DFT results

Formula & System & Functional & Remark & Result \\
\hline
cation–anion co-doped tetragonal ZrO$_2$ (P42/nmc) with La on 12.5% of cation sites and F on 6.25% of anion sites & unstressed, disorder represented by a single Zr$_{28}$La$_4$O$_{60}$F$_4$ quasirandom cell & HSE06 & not checked against measurements; the tetragonal cell is distorted, and is tetragonal only on average & theoretical band gap E$_g$ (counting any defect levels) 5.62 eV \\
1L-NbOCl$_2$ in the NbOI$_2$-type phase & at +4% strain along the metal-oxygen chain axis with the other axis held, relaxed from a polar start & r2SCAN & not checked against measurements & theoretical band gap E$_g$ 1.48 eV \\
rock salt ZnO & stress-free & r2SCAN & the same calculation in HSE06 missed its lab check & theoretical band gap E$_g$ 1.63 eV \\
anatase TiO2 with 1 Y for Ti and 1 Ta for Ti in 8 formula units & lowest arrangement found, stress-free, space group P1 & DD-PBE0 on r2SCAN+rVV10 geometries & not checked against measurements & theoretical band gap E$_g$ 3.67 eV \\
monoclinic (P21/c) ZrO2 with N on 3.12% of the anion sites and F on 3.12% of the anion sites & σ = 0, Zr$_{32}$O$_{60}$N$_2$F$_2$ supercell & HSE06 & not checked against measurements & theoretical band gap E$_g$ (counting any defect levels) 5.02 eV \\
rutile-phase TiO$_2$ with 3 substitutional Ge on the Ti sublattice per 8-formula-unit supercell & single SQS, zero stress, space group C2/m & DD-PBE0 on r2SCAN+rVV10 geometries & not checked against measurements & theoretical band gap E$_g$ 3.17 eV \\
zb-AlN:Zr with Zr on 18.8% of cation sites and compensating cation vacancies on 6.25% & unstressed, disorder represented by a single Al$_{36}$Zr$_9$N$_{48}$ quasirandom cell & HSE06 on r2SCAN+rVV10 geometries & this method missed its lab check & theoretical band gap E$_g$ (counting any defect levels) 2.46 eV \\
antipolar Pbca-HfO$_2$ with 6.25% of the host cations replaced by cerium & epitaxial constraint: polar phase (111), biaxial strain +2%, orientation of lowest energy for this phase, 1 SQS, Hf$_{30}$Ce$_2$O$_{64}$ & HSE06 on r2SCAN+rVV10 geometries & not checked against measurements & theoretical band gap E$_g$ (counting any defect levels) 3.92 eV \\
polar orthorhombic (Pca21) ZrO2 with Sc on 6.25% of the cation sites and compensating vacancies on 1.56% of the O sites & (001) film at -1% biaxial strain, one quasi-random Zr30Sc2O63 cell, lowest unconstrained path found for polarization reversal in 32 formula units & HSE06 on r2SCAN+rVV10 geometries & - & theoretical band gap E$_g$ (at the transition state) 5.11 eV \\
monoclinic (P21/c) ZrO$_2$ with Y on 6.25% and Si on 3.12% of cation sites and compensating vacancies on 1.56% of O sites & unstressed, disorder represented by a single Zr$_{29}$Y$_2$SiO$_{63}$ quasirandom cell & HSE06 & not checked against measurements & theoretical band gap E$_g$ (counting any defect levels) 5.42 eV \\
brookite-phase TiO$_2$ with 6 of the Ti sites in 8 formula units occupied by Zr & one quasi-random cell, stress-free, space group Pc & HSE06 on r2SCAN+rVV10 geometries & not checked against measurements; the brookite cell is probably only metastable; the brookite cell's phonons weren't tested & theoretical band gap E$_g$ 4.68 eV \\
wurtzite ZnO with Cd on 50% of the cation sites & stress-free, one quasi-random Zn24Cd24O48 cell & r2SCAN & the same calculation in HSE06 missed its lab check & theoretical band gap E$_g$ (counting any defect levels) 0.50 eV \\